First-principles data

- Nb4CoAs (space group P4/mcc), (101) surface, thickness t = 3.9 Å: r2SCAN work function 4.11 eV
- TiMoSi4 (space group C2/m), (001) surface, thickness t = 7.1 Å: r2SCAN work function 4.39 eV
- CaMgAu2 (space group R-3m), (11-20) surface, thickness t = 11.6 Å: HSE06 work function 3.53 eV
- YScPt (space group P-62m), (10-10) surface, 12.2 Å film: r2SCAN+SOC work function 2.86 eV
- BaAuAgGe2 (space group I-4m2), (100) surface, thickness t = 4.6 Å: r2SCAN work function 3.17 eV
- SrRhAs (space group P213), (001) surface, 13.0 Å film: r2SCAN+SOC work function 3.36 eV
- LaPtAuSi2 (space group P4/nmm), (100) surface, thickness t = 10.8 Å: HISS+SOC work function 4.24 eV
- CoPd3 (space group I4/mmm), (100) surface, thickness t = 5.7 Å: HSE06 work function 4.75 eV
- Ca4AuSnN2 (space group Amm2), (010) surface, thickness t = 7.0 Å: optB88-vdW work function 3.05 eV
- ZrTe2 (space group R-3m), sheet, 4 layers: HSE06+D3(BJ) work function 4.95 eV
- LaRuPdSi2 (space group I-4m2), (100) surface, 6.2 Å film: HSE06 work function 3.79 eV
- MgHfSb (space group P4/nmm), (001) surface, thickness t = 14.7 Å: r2SCAN+SOC work function 3.81 eV
- MgIr2O6 (space group P42/mnm), (001) surface, 18.5 Å film: PBEsol work function 5.79 eV
- HfAu2Al (space group P63/mmc), (10-10) surface, 11.4 Å film: r2SCAN work function 4.20 eV
- Rh2Pd13 (space group P-1), (010) surface, thickness t = 11.6 Å: PBEsol work function 5.07 eV
- HfZr5N5 (space group C2/m), (100) surface, thickness t = 9.6 Å: r2SCAN work function 2.95 eV
- CaPtAl, (100) film, about 7 Å thick, with Sn for the outermost Al: SOGGA work function 3.94 eV
- Ca2Pd2Ga (space group C2/c), (100) surface, thickness t = 14.3 Å: HSE06 work function 3.14 eV
- AgAl3 (space group P4/nmm), (001) surface, thickness t = 15.8 Å: PBEsol work function 4.73 eV
- Pd4Cu (space group I4/mmm), (110) surface, thickness t = 5.8 Å: BEEF-vdW work function 5.25 eV
- MnCo4Ge6 (space group I-42m), (001) surface, 12.8 Å film: PBEsol work function 5.01 eV
- Fe5Si (space group Cmmm), (010) surface, thickness t = 5.9 Å: r2SCAN (remark: doubtful) work function 4.91 eV
- CaAg3Ga3 (space group P2_1/m), (010) surface, thickness t = 10.9 Å: r2SCAN work function 3.89 eV
- Hf4Rh3Zn (space group I4/mmm), (100) surface, thickness t = 11.6 Å: vdW-DF3-opt2 (remark: doubtful: the cells may differ in a second way, such as a distortion that only some of them made, so their differences needn't come from the stated change) work function 4.35 eV